1. InGaAl3P5 (Imm2), (100) surface, 5.9 Å film: r2SCAN+SOC (remark: doubtful: it includes the strain energy of another functional's geometry) surface energy 1.00 J/m²
2. ordered CdS$_{0.5}$Se$_{0.25}$Te$_{0.25}$ (Amm2, orthorhombic), $\mathrm{S_{Te}}^{×}$, 32-atom cell, from the pure elements: DFT (r2SCAN) E$_{form}$ -0.65 eV
3. La$_{4}$CuZn (P4/mmm, tetragonal), (110) face, 10.5 Å film: WC density of states within about 0.2 eV of the Fermi energy 1.272 states/eV per atom
4. L21 MnCo$_{2}$Ge, $\mathrm{Cu_{Co}}$, 1 in 16: WC density of states within about 0.4 eV of the Fermi energy 0.487 states/eV per atom, electron spin polarization in an energy window around E$_{F}$ 40.47 %, net μ$_{spin}$ per cell 38.91 μ_B, maximum spin magnetic moment on a single atom 2.975 μ_B
5. KPtF6 (R-3m), (11-20) surface, 11.4 Å film: DFT-PBEsol work function 8.18 eV
6. disilicon tritelluride, $\mathrm{Si_{Te}}^{×}$ in a sheet, 30-atom cell: DFT-PBEsol density of states within about 0.4 eV of the Fermi energy 0.307 states/eV per atom
7. LaMnSi (P4/nmm, tetragonal), (100) face, 10.0 Å film: DFT-PBEsol surface energy 1.39 J/m²
8. Sc$_{4}$Rh$_{2}$Ga (R-3m, rhombohedral): PET-MAD-S 1.6 (machine-learned potential) (remark: without LO-TO splitting) ω$_{max}$(Γ) 256 cm-1
9. PdZn$_{8}$ (I4/mmm, tetragonal): HISS calculated band gap 0.00 eV
10. KNa2VO4 (I-42m): DFT-PBEsol bulk modulus 43 GPa
11. Hf$_{5}$Ge$_{3}$ (P6$_{3}$/mcm, hexagonal), $\mathrm{Sb_{Ge}}$, 1 in 12: DFT-PBEsol substitution energy 0.76 eV
12. ScZn2Ge (P4/mmm), neutral H interstitial, 32-atom cell, from the pure elements: optPBE-vdW (remark: doubtful: it includes the strain energy of another functional's geometry) E$_{form}$ 0.45 eV
13. α-PbO2-type stannic oxide (Pbcn, orthorhombic), $\mathrm{Be_{Sn}}$, 1 in 8: DFT (r2SCAN) length of lattice vector a 4.605 Å, unit-cell parameter b 5.864 Å, unit cell dimension c 5.204 Å, mean dopant-site bond length (CN = 6) 2.144 Å, relative change in volume per atom -1.411 %
14. V$_{12}$AlSn$_{3}$ (Fm-3, cubic): hybrid DFT (HSE06) volume per atom 14.5 Å3/atom
15. lithium indium double tungstate (C2/c, monoclinic), $\mathrm{Va_{O}}^{×}$ (site 2 of 4), 48-atom cell: hybrid DFT (HSE06) maximum atomic displacement in the host lattice 0.996 Å
16. Nb3Mo (P4/mmm): SOGGA density of states within about 0.4 eV of the Fermi energy 1.087 states/eV per atom
17. mitrofanovite Pt$_{3}$Te$_{4}$ (R-3m, rhombohedral): hybrid DFT (HSE06) density of states within about 0.4 eV of the Fermi energy 0.279 states/eV per atom
18. La$_{3}$Cu (Imm2, orthorhombic): r2SCAN+SOC (remark: doubtful: it includes the strain energy of another functional's geometry) formation enthalpy -0.03 eV atom⁻¹
19. LuSi$_{2}$NbO$_{8}$ (I-4, tetragonal), $\mathrm{Va_{Si}}^{×}$ (site 2 of 2), 48-atom cell: r2SCAN+rVV10 net μ$_{spin}$ per cell 4 μ_B, maximum spin magnetic moment on a single atom 0.746 μ_B
20. FeIr$_{4}$Rh$_{3}$ (C2/m, monoclinic), (010) face, 4.0 Å film: optB88-vdW net magnetic moment μ 0.29 Bohr magnetons per atom
21. Rh$_{2}$NiZn$_{3}$ (P-3m1, trigonal): DFT (r2SCAN) volume per atom 12.8 Å3/atom
22. ordered NbTe$_{1.75}$S$_{0.25}$ (P3m1, trigonal): r2SCAN+D3(BJ) volume per atom 25.4 Å3/atom
23. ordered ZrSiTe$_{0.5}$Se$_{0.25}$S$_{0.25}$ (I4mm, tetragonal): r2SCAN+rVV10 calculated band gap 0.00 eV
24. Fe13Sn3 (Pm-3m): DFT-PBEsol density of states within about 0.4 eV of the Fermi energy 0.888 states/eV per atom, electron spin polarization in an energy window around E$_{F}$ -25.23 %, maximum spin magnetic moment on a single atom 2.625 μ_B